bare (010) surface of NiSi (space group Pnma, b < a and b < c), surface Ni atom (bonded to 4 Si, and to Cl of the adsorbate; 0.2 Å above the adsorbate-free surface's top heavy atom) beside reacted SiMeCl3 (split into CH3Cl2Si (on Ni and Si) and Cl (on Si)), surface concentration Γ = 0.89 nm⁻² / RPBE ΔSCF on r2SCAN+rVV10 geometries (remark: its lab check passed, but had no case like this; the thin slab distorts; the surface is metastable, as it has a lower form; its calibration, in a metal, may not carry over; other products may be lower) / Ni 2p3/2 core-level binding energy relative to E_F (calibrated against one experimental peak) 852.81 eV